Calculated properties

## PdFe2B2 (P4/mbm)
HSE06 results
density of states within about 0.2 eV of the Fermi level: 0.351 states/eV per atom
spin polarisation near the Fermi level: -53.84 %
largest spin moment on one atom: 2.874 μB

## Li2AgF3 (P-3m1)
r2SCAN results
remark: doubtful
hole mass (harmonic mean over directions): 2.983 m_e